According to HSE06 hybrid DFT, Ti4V2CN5 in P3m1 has a mean density of states in a window of roughly ±0.4 eV centred on E_F of 0.315 states/eV per atom.
At the TM level, NbMoSi4C6 in P3m1, #156 shows a mean density of states in a window of roughly ±0.4 eV centred on E_F of 0.341 states/eV per atom, a spin polarisation of the electronic states near the Fermi level of 0.55 % and a highest spin magnetic moment among all atomic sites of 0.244 Bohr magnetons.
According to r2SCAN+SOC, Hg4SiGe3Te4 in P3m1, #156 (biaxial ε_∥ = -1.5%, (0001) plane) has a mean density of states in a window of roughly ±0.4 eV centred on E_F of 0.261 states/eV per atom and an average in-plane stress (tensile positive) of -0.464 GPa.
At the WC level, Ruddlesden-Popper Sr3Fe2O6 in I4/mmm (+4.5% shear strain between [001] and [110]) (remark: not the ground state) shows a mean density of states in a window of roughly ±0.4 eV centred on E_F of 0.372 states/eV per atom, a spin polarisation of the electronic states near the Fermi level of -69.95 % and a highest spin magnetic moment among all atomic sites of 3.539 Bohr magnetons.
At the HSE06 hybrid DFT level, MnTiNbAu in Cmm2 shows a mean density of states in a window of roughly ±0.4 eV centred on E_F of 0.539 states/eV per atom, a spin polarisation of the electronic states near the Fermi level of -21.70 % and a highest spin magnetic moment among all atomic sites of 4.128 Bohr magnetons.
According to HSE06 hybrid DFT, Sc4Co in P-1, #2 has a mean density of states in a window of roughly ±0.4 eV centred on E_F of 0.783 states/eV per atom.
At the HISS level, PtCu2Al in P4/mmm, #123 shows a mean density of states in a window of roughly ±0.4 eV centred on E_F of 0.263 states/eV per atom.
According to WC, AlCu3 in R-3m has a mean density of states in a window of roughly ±0.4 eV centred on E_F of 0.297 states/eV per atom.
At the r2SCAN+rVV10 level, NbMo in Imma, #74 shows a mean density of states in a window of roughly ±0.4 eV centred on E_F of 0.681 states/eV per atom.
At the v2-sregTM level, FeIn2 in Fmmm, #69 (lattice parameters set to FeSn2 values) shows a mean density of states in a window of roughly ±0.4 eV centred on E_F of 0.584 states/eV per atom and a highest spin magnetic moment among all atomic sites of 2.052 Bohr magnetons.
At the rVV10 level, PdAg5 in P2/m, #10 shows a mean density of states in a window of roughly ±0.4 eV centred on E_F of 0.273 states/eV per atom.
At the optB86b-vdW level, ScPt2Zn in Fmmm, #69 shows a mean density of states in a window of roughly ±0.4 eV centred on E_F of 0.316 states/eV per atom.
According to HSE06 hybrid DFT, In4AuSb2As3 in Imm2, #44 has a mean density of states in a window of roughly ±0.4 eV centred on E_F of 0.362 states/eV per atom and a ΔH_mix relative to In4AuSb5 (Imm2) and In4AuAs5 (Imm2) of 3.409 meV atom⁻¹.
At the HISS level, SrCa3P2 in R-3m shows a mean density of states in a window of roughly ±0.4 eV centred on E_F of 0.394 states/eV per atom.
According to r2SCAN+D3(BJ)-ATM+SOC, Y2CSe in R-3m has a mean density of states in a window of roughly ±0.4 eV centred on E_F of 0.056 states/eV per atom.
At the HSEsol level, Hf2ZrIr6Pt3 in C2/m shows a mean density of states in a window of roughly ±0.4 eV centred on E_F of 0.313 states/eV per atom.